Calculated properties

Calculations on the B–H complex (B_C–H_i) in 4H-SiC (at the k site of C, total magnetic moment 1 μ_B for q = -1 and 0 μ_B for q = -2) with r²SCAN (remark: one charge is never the lowest (negative U); the pair isn't bound at some charges; from an extrapolated curve; such values missed their lab check) yield a relaxation energy (charge -2, from the geometry of charge -1) of 1.71 eV.
Calculations on the recoil ejection of F from the surface of Si(110), with one H on each top Si atom, then modified (added HF: 1.6 per nm²) (kick along the outward normal to the F atom, which has 1 F-Si bond to the surface and is outermost, 1.25 nm² cell at 0 K) with PBEsol on r2SCAN geometries (remark: the same calculation in r2SCAN missed its lab check on differences between elements' cohesive energies) yield a frozen-atom removal energy (to take neutral F far away with every atom frozen) of 6.90 eV.